DFT results

We ran DFT-PBEsol on Zn6Ca2SiGe [Amm2, no. 38] and found that its density of states N(E) averaged over approximately E<sub>F</sub> ± 0.2 eV is 0.269 states/eV per atom.
When Al<sub>3</sub>Zn<sub>3</sub>Zr<sub>2</sub> [Pmmm] (+1.5% (100) biaxial strain, out-of-plane dimension fixed) is calculated with DFT (LDA), the density of states N(E) averaged over approximately E<sub>F</sub> ± 0.2 eV is 0.305 states/eV per atom.